rhombohedral ordered NaIn0.75Ga0.25S2 (R-3m)
functional: r²SCAN
distance to the next valence band: 0.00 eV

Ba3SiS5 (I4/mcm)
functional: r²SCAN+rVV10
distance to the next valence band: 0.21 eV

C10H9N3O2 (P-1)
functional: r²SCAN+rVV10
distance to the next valence band: 0.00 eV

Sr4SnTe5 (I4)
functional: r²SCAN+rVV10
distance to the next valence band: 0.80 eV